Simulation summary

According to PBEsol, MgHgS2 (P-4m2) has a θ_D from elastic constants of 210.9 K.

At the PBEsol level, 3R-CaSi2 (R-3m) shows a θ_D from elastic constants of 522.3 K.

According to r²SCAN, tetragonal Nb2Ta (I4/mmm) has a θ_D from elastic constants of 250.9 K.

At the PBEsol level, tetragonal S4SrW (I41/a) shows a θ_D from elastic constants of 184.9 K.